Formula, Case, Functional, Remark, "Core-level Zr 3d5/2 binding energy (from the vacuum level of the adsorbate-free surface, calibrated to one measured line) [eV]"
hydroxylated (-111) surface of monoclinic ZrO2 with 4.5 bridging OH groups per nm², "surface Zr atom (bonded to 6 O, and to O of the adsorbate; 1.5 Å below the adsorbate-free surface's top heavy atom; one of 2 alike) beside intact adsorbed Hf(OMe)4, at a coverage of 0.75/nm²", HSE06 ΔSCF on r²SCAN+rVV10 geometries, "its lab check passed, but had no case like this; its calibration, in a metal, may not carry over; a bond of the surface opens; less sure for a transition metal in a compound", 186.13